Simulation summary

Task: estimate the ωB97M-V/SMD//B3LYP-D4 result for the aqueous oxidation of the Si-Si bond of Si(OH)3-SiH2BH3⁻ (a cluster model of boron-doped silicon) by HO2⁻ (stepwise oxidation mechanism, 3 additional explicit waters, etchant concentration 1 mol/L) (remark: this method missed its lab check; continuum solvation is poor at so high a charge).
Answer: electronic energy of the reactant complex relative to the isolated reactants -71.5 kJ/mol, TS1 electronic energy relative to the free reactants (Si-O bond forms) -9.7 kJ/mol, ΔE_el(separated reactants → intermediate adduct) -52.0 kJ/mol, ZPE-uncorrected electronic energy of TS2 relative to separated reactants, Si-O forming, Si-Si and O-O breaking plus H transfer -20.5 kJ/mol and product complex (PC) electronic energy relative to infinitely separated reactants -619.0 kJ/mol

Task: estimate the ωB97M-V/SMD//B3LYP-D4 result for the aqueous cleavage of the Si-As bond of SiH2(OH)-AsH2 (a cluster model of arsenic-doped silicon) by HF2⁻ with NH4⁺ (3 further explicit waters, etchant at 1 mol/L, its parts already together, associative path) (remark: this method missed its lab check).
Answer: electronic energy of the reactant complex relative to the isolated reactants -30.3 kJ/mol, E_el(TS1) − E_el(separated reactants) for Si–F bond formation with H transfer -3.2 kJ/mol, ΔE_el(separated reactants → intermediate adduct) -23.5 kJ/mol, electronic energy ΔE_el of the second TS (H transfer with rupture of the Si–As bond) referenced to the infinitely separated reactants -3.1 kJ/mol and product complex (PC) electronic energy relative to infinitely separated reactants -134.1 kJ/mol

Q: What does ωB97M-V/SMD//B3LYP-D4 give for the aqueous cleavage of the Al-N bond of AlF2(H2O)-NHAl(OH)2(H2O) (a cluster model of AlN) by water (3 further explicit waters, in pure water, hydrolysis) (remark: this method missed its lab check; includes the metal's uptake of water; the metal may hold too few waters; forms with a further bridge, which can be much lower, were left out)?
A: The electronic energy of the reactant complex relative to the isolated reactants is -93.4 kJ/mol, the relative electronic energy of the Al–N cleavage transition state (separated reactants as zero) is -17.4 kJ/mol and the product complex (PC) electronic energy relative to infinitely separated reactants is -131.0 kJ/mol.

Task: estimate the ωB97M-V/SMD//B3LYP-D4 result for the aqueous reaction SnF₃-NHSn(OH)₃ + F⁻ (Sn–N cleavage, cluster model of an oxidized Sn nitride surface) (3 extra explicit H2O, [etchant] = 1 M, incoming ligand coordinates to the metal first) (remark: this method missed its lab check; includes the metal's uptake of water; the metal may hold too few waters; forms with a further bridge, which can be much lower, were left out).
Answer: electronic energy of the reactant complex relative to the isolated reactants -262.8 kJ/mol, TS1 electronic energy relative to the free reactants (Sn-F bond forms) -229.4 kJ/mol, ΔE_el of the intermediate vs. separated reactants (scissile bond intact, new non-aqua ligand on the metal) -307.2 kJ/mol, electronic energy of the second transition state relative to the separated reactants (Sn-O forms and Sn-N breaks) -197.1 kJ/mol and product complex (PC) electronic energy relative to infinitely separated reactants -304.6 kJ/mol

Q: What does ωB97M-V/SMD//B3LYP-D4 give for wet-chemical oxidation of the Si-Si bond in the silicon model cluster SiH₃-SiH₃ by aqueous H₂O₂ (stepwise oxidation mechanism, 6 additional explicit waters, etchant concentration 1 mol/L) (remark: this method missed its lab check)?
A: The electronic energy of the reactant complex relative to the isolated reactants is -19.2 kJ/mol, the electronic energy of TS1 (Si–O bond formation and 2 H transfers) relative to the separated reactants is 55.2 kJ/mol, the ΔE_el(separated reactants → intermediate adduct) is 42.0 kJ/mol, the electronic energy of the second transition state relative to the separated reactants (Si-O forms, Si-Si breaks, O-O breaks and 2 H transfers) is 83.0 kJ/mol and the product complex (PC) electronic energy relative to infinitely separated reactants is -524.5 kJ/mol.

Q: What does ωB97M-V/SMD//B3LYP-D4 give for the reaction of the OH⁻ anion with In(OH)₂(H₂O)–AsH₂ (model compound for InAs) that cleaves the In–As linkage in water (no extra explicit H2O, [etchant] = 1 M, hydrolytic pathway) (remark: this method missed its lab check; includes the metal's uptake of water; the metal may hold too few waters; with so few waters the separated reactants lie too high, so the etchant seems too reactive)?
A: The electronic energy of the reactant complex relative to the isolated reactants is -113.7 kJ/mol, the electronic energy of transition state 1 (In–As → In–O exchange) vs. separated reactants is -2.9 kJ/mol, the electronic energy of the intermediate relative to the separated reactants (with the bond broken and no new group other than water on the metal) is 0.9 kJ/mol, the electronic energy ΔE of the second TS (transfer of H) measured from the separated reactants is 13.3 kJ/mol and the product complex (PC) electronic energy relative to infinitely separated reactants is -53.0 kJ/mol.

Q: What does ωB97M-V/SMD//B3LYP-D4 give for aqueous-phase oxidation of the Ge-Ge bond of Ge(OH)₃-GeH₃ (Ge cluster model) by H₂O₂ + HF (multi-step oxidation pathway, 3 extra explicit waters, 1 mol L⁻¹ pre-associated etchant) (remark: this method missed its lab check)?
A: The electronic energy of the reactant complex relative to the isolated reactants is -41.7 kJ/mol, the electronic energy of the first transition state relative to the separated reactants (Ge-O forms, Ge-Ge breaks and 2 H transfers) is 27.8 kJ/mol, the electronic energy of the intermediate relative to the separated reactants (with the bond broken and nothing in its place) is -7.7 kJ/mol, the electronic energy of the second transition state relative to the separated reactants (Ge-O forms, O-O breaks and 3 H transfers) is 73.4 kJ/mol and the product complex (PC) electronic energy relative to infinitely separated reactants is -415.4 kJ/mol.

Task: estimate the ωB97M-V/SMD//B3LYP-D4 result for the aqueous cleavage of the Si-O bond of Si(CH=CH2)(CH3)2-OSiH3 (a cluster model of a silylated oxide or low-k film) by OH⁻ (3 further explicit waters, etchant at 1 mol/L, associative path) (remark: this method missed its lab check).
Answer: electronic energy of the reactant complex relative to the isolated reactants -30.0 kJ/mol, TS1 electronic energy relative to the free reactants (Si-O bond forms) -5.0 kJ/mol, ΔE_el(separated reactants → intermediate adduct) -22.0 kJ/mol, electronic energy ΔE of the second TS (rupture of the Si–O bond) measured from the separated reactants -15.5 kJ/mol and product complex (PC) electronic energy relative to infinitely separated reactants -69.3 kJ/mol

Q: What does ωB97M-V/SMD//B3LYP-D4 give for the reaction of H₃PO₄ with Si(OH)F₂–OSiH₃ (model compound for SiO₂) that cleaves the Si–O linkage in aqueous solution (1 additional explicit water molecule(s), etchant 1 mol/L, associative pathway) (remark: this method missed its lab check)?
A: The electronic energy of the reactant complex relative to the isolated reactants is -43.1 kJ/mol, the TS1 electronic energy relative to the free reactants (Si-O bond forms) is -34.9 kJ/mol, the electronic energy of INT1 (adduct) relative to the isolated reactants is -42.8 kJ/mol, the electronic energy ΔE of the second TS (transfer of H) measured from the separated reactants is -13.2 kJ/mol, the INT2 (adduct) electronic energy relative to infinitely separated reactants is -17.6 kJ/mol and the ΔE(TS3, Si–O cleavage) relative to isolated reactants is -12.6 kJ/mol.

Task: estimate the ωB97M-V/SMD//B3LYP-D4 result for acid-promoted Ti-O bond hydrolysis of Ti(OH)₃-OSi(OH)₃ by H₃O⁺ in aqueous solution (cluster model of Ti silicate) (3 extra explicit H2O, [etchant] = 1 M, hydrolysis pathway) (remark: this method missed its lab check; includes the metal's uptake of water; the metal may hold too few waters; forms with a further bridge, which can be much lower, were left out).
Answer: electronic energy of the reactant complex relative to the isolated reactants -97.6 kJ/mol, relative electronic energy of the Ti–O cleavage transition state (separated reactants as zero) -60.0 kJ/mol and product complex (PC) electronic energy relative to infinitely separated reactants -71.8 kJ/mol

Q: What does ωB97M-V/SMD//B3LYP-D4 give for the reaction of HCl with Sn(OH)–OSnOH (model compound for SnO) that cleaves the Sn–O linkage in aqueous solution (3 more waters included explicitly, 1 mol dm⁻³ etchant with its components already associated, metal first takes up the new ligand) (remark: this method missed its lab check; includes the metal's uptake of water; the metal may hold too few waters; forms with a further bridge, which can be much lower, were left out)?
A: The electronic energy of the reactant complex relative to the isolated reactants is -182.8 kJ/mol, the electronic energy of the first transition state relative to the separated reactants (Sn-Cl forms, Sn-O breaks and H transfer) is -162.0 kJ/mol, the ΔE_el of the intermediate vs. separated reactants (scissile bond intact, new non-aqua ligand on the metal) is -190.2 kJ/mol and the product complex (PC) electronic energy relative to infinitely separated reactants is -170.6 kJ/mol.

Task: estimate the ωB97M-V/SMD//B3LYP-D4 result for the reaction of H₃PO₄ with Zr(OH)₃–OZr(OH)₃ (model compound for ZrO₂) that cleaves the Zr–O linkage in aqueous solution (6 extra explicit H2O, [etchant] = 1 M, incoming ligand coordinates to the metal first) (remark: this method missed its lab check; includes the metal's uptake of water; the metal may hold too few waters; forms with a further bridge, which can be much lower, were left out).
Answer: electronic energy of the reactant complex relative to the isolated reactants -214.7 kJ/mol, TS1 electronic energy relative to the free reactants (Zr-O bond forms) -193.1 kJ/mol, ΔE_el of the intermediate vs. separated reactants (scissile bond intact, new non-aqua ligand on the metal) -246.2 kJ/mol, electronic energy ΔE of the second TS (rupture of the Zr–O bond) measured from the separated reactants -176.8 kJ/mol and product complex (PC) electronic energy relative to infinitely separated reactants -214.5 kJ/mol

Task: estimate the ωB97M-V/SMD//B3LYP-D4 result for the aqueous cleavage of the Si-N bond of SiF3-NHSiH3 (a cluster model of silicon nitride) by acid hydrolysis with H3O⁺ (4 further explicit waters, etchant at 1 mol/L, associative path) (remark: this method missed its lab check; probably too high, as the hydronium must stay beside the bond).
Answer: electronic energy of the reactant complex relative to the isolated reactants -25.4 kJ/mol, TS1 electronic energy relative to the free reactants (Si-O bond forms) -28.2 kJ/mol, electronic energy of INT1 (adduct) relative to the isolated reactants -34.7 kJ/mol, E_el(TS2, 2 H transfers) − E_el(separated reactants) -24.3 kJ/mol, INT2 (adduct) electronic energy relative to infinitely separated reactants -70.7 kJ/mol and product complex (PC) electronic energy relative to infinitely separated reactants -111.9 kJ/mol

Task: estimate the ωB97M-V/SMD//B3LYP-D4 result for the reaction of HF with MoO₂(OH)–OMoO₂OH (model compound for MoO₃) that cleaves the Mo–O linkage in aqueous solution (6 extra explicit H2O, [etchant] = 1 M, incoming ligand coordinates to the metal first) (remark: this method missed its lab check; includes the metal's uptake of water; the metal may hold too few waters; forms with a further bridge, which can be much lower, were left out).
Answer: electronic energy of the reactant complex relative to the isolated reactants -83.9 kJ/mol, E_el(TS1) − E_el(separated reactants) for Mo–F bond formation with H transfer -75.6 kJ/mol, ΔE_elec of Int1 (incoming non-aqua ligand coordinated to the metal, bond not yet cleaved) relative to infinitely separated reactants -118.0 kJ/mol, electronic energy ΔE of the second TS (transfer of H) measured from the separated reactants -86.5 kJ/mol, electronic energy, with respect to the isolated reactants, of the second intermediate with the bond unbroken and a new group other than H2O bound to the metal centre -102.6 kJ/mol and ΔE(TS3, Mo–O cleavage) relative to isolated reactants -61.9 kJ/mol

Task: estimate the ωB97M-V/SMD//B3LYP-D4 result for the Si–O bond-breaking reaction with two HF in aqueous etching of SiO₂, modeled by the Si(OSiH₃)₃-OSiH₃ cluster (associative route in 1 M pre-associated etchant with 3 extra explicit solvent waters) (remark: this method missed its lab check).
Answer: electronic energy of the reactant complex relative to the isolated reactants -31.7 kJ/mol, E_el(TS1) − E_el(separated reactants) for Si–F bond formation with H transfer -13.9 kJ/mol, electronic energy of INT1 (adduct) relative to the isolated reactants -25.2 kJ/mol, electronic energy ΔE of the second TS (transfer of H) measured from the separated reactants -22.7 kJ/mol, INT2 (adduct) electronic energy relative to infinitely separated reactants -27.4 kJ/mol and electronic energy change from the isolated reactants to intermediate 3 (adduct) -23.4 kJ/mol

Q: What does ωB97M-V/SMD//B3LYP-D4 give for the reaction of the HF₂⁻ anion with Ge(OH)₃–OGe(OH)₃ (model compound for GeO₂) that cleaves the Ge–O linkage in water (1 additional explicit water molecule(s), etchant 1 mol/L, associative pathway) (remark: this method missed its lab check; with so few waters the separated reactants lie too high, so the etchant seems too reactive)?
A: The electronic energy of the reactant complex relative to the isolated reactants is -73.3 kJ/mol, the TS1 electronic energy relative to the free reactants (Ge-F bond forms) is -56.8 kJ/mol, the electronic energy of INT1 (adduct) relative to the isolated reactants is -72.7 kJ/mol, the electronic energy ΔE of the second TS (transfer of H) measured from the separated reactants is -66.2 kJ/mol, the INT2 (adduct) electronic energy relative to infinitely separated reactants is -65.4 kJ/mol and the ΔE(TS3, Ge–O cleavage) relative to isolated reactants is -55.1 kJ/mol.